Calculated properties

formula	space group	functional	specific heat at constant volume at 298 K [J/g·K]
nickel orthotitanate (Ni₂TiO₄)	Fd3̄m	r2SCAN+U	0.579
Mg1 O5 Si1 Ti1	Cc	DFT (r2SCAN)	0.756
Ag1 Au2 F12	P1̄	r2SCAN+rVV10	0.419
Hg1 Mg2 Se3	Cc	r2SCAN+rVV10	0.288
TaRhGe	F-43m	DFT (r2SCAN)	0.196
CsCl-type cesium iodide	-	r2SCAN+rVV10	0.191
Mn1 Na1 P1	P4/nmm	DFT (r2SCAN)	0.634
CaFeOSe	Pnma	DFT (r2SCAN)	0.461
Al4 Ba1 S7	Pmn2₁	DFT (r2SCAN)	0.543
C3 Sc4	I4̄3d	DFT (r2SCAN)	0.635
melilite-type Ba₂CoGe₂O₇	-	r2SCAN+U	0.397
barium disilicate (BaSi₂O₅)	Pnma	DFT (r2SCAN)	0.481
M-europium orthotantalate	-	DFT (r2SCAN)	0.290
La1 Rb1 S1 Se1	R3m	r2SCAN+rVV10	0.287
barium manganate(V) (Ba₃Mn₂O₈)	R3̄m	r2SCAN+U	0.397
Au1 Cs1 K2 O2	Pnma	DFT (r2SCAN)	0.312
Na2CrO4	Cmcm	DFT (r2SCAN)	0.823
Cr2 O5 P1	C2/c	r2SCAN+U	0.623
Ba2 Fe2 O13 Ti4	C2/m	r2SCAN+U	0.514
InGa3N4	P3m1	DFT (r2SCAN)	0.382
silver sulfate (Ag₂SO₄)	I4̄2m	DFT (r2SCAN)	0.406
zinc germanium phosphide (ZnGeP₂)	P4̄m2	DFT (r2SCAN)	0.436
Al4 Ba3 O9	P1̄	DFT (r2SCAN)	0.438
FrRb2Au3Sb2	R-3m	r2SCAN+rVV10	0.160